r²SCAN predicts that Ga3Cu2La [#191] has a theoretical density of 7.61 g/cc, a signed distance to the hull of all other phases (positive above) of 46 meV/atom, a cohesive energy of 3.84 eV/atom and a total DOS at the Fermi energy of 0.29 per eV per atom.
r²SCAN gives Al2Ta [#62] a theoretical density of 8.13 g/cc, a signed distance to the hull of all other phases (positive above) of 40 meV/atom, a cohesive energy of 5.36 eV/atom and a total DOS at the Fermi energy of 0.42 per eV per atom.
r2SCAN+rVV10 gives TlNdTe2 [R-3m] a theoretical density of 6.95 g/cc and a signed distance to the hull of all other phases (positive above) of -31 meV/atom. In the lab, it shows a density of 6.9 g/cm³ (α-NaFeO2 type, X-ray density).
r²SCAN predicts that Al2SrSi2 [#164] has a theoretical density of 2.90 g/cc, a signed distance to the hull of all other phases (positive above) of -63 meV/atom, a cohesive energy of 4.02 eV/atom and a total DOS at the Fermi energy of 0.08 per eV per atom.
r²SCAN predicts that Rh48W15Ti [#42] has a theoretical density of 14.32 g/cc, a signed distance to the hull of all other phases (positive above) of -4 meV/atom, a cohesive energy of 6.33 eV/atom and a total DOS at the Fermi energy of 0.72 per eV per atom.
r²SCAN gives SnCo2Er2 [#71] a theoretical density of 9.79 g/cc, a signed distance to the hull of all other phases (positive above) of 103 meV/atom and a total DOS at the Fermi energy of 0.64 per eV per atom.
r²SCAN predicts that orthorhombic perovskite AlErO3 has a theoretical density of 8.05 g/cc and a signed distance to the hull of all other phases (positive above) of -2 meV/atom.
r²SCAN gives RuV2N [#194] a theoretical density of 8.10 g/cc, a signed distance to the hull of all other phases (positive above) of 48 meV/atom, a cohesive energy of 5.91 eV/atom and a total DOS at the Fermi energy of 0.57 per eV per atom.
r2SCAN+rVV10 gives Zn2CaSb2 [#164] a theoretical density of 5.49 g/cc, a signed distance to the hull of all other phases (positive above) of -39 meV/atom and a cohesive energy of 2.79 eV/atom.
r²SCAN gives BeZnS2 [#122] a theoretical density of 3.42 g/cc, a signed distance to the hull of all other phases (positive above) of 13 meV/atom and a cohesive energy of 3.88 eV/atom.
r2SCANh predicts that Zn16Se15I [#8] has a theoretical density of 5.18 g/cc and a signed distance to the hull of all other phases (positive above) of 71 meV/atom.
PBEsol gives Zr3C2 [R-3m] a theoretical density of 6.48 g/cc, a signed distance to the hull of all other phases (positive above) of 41 meV/atom and a total DOS at the Fermi energy of 0.35 per eV per atom.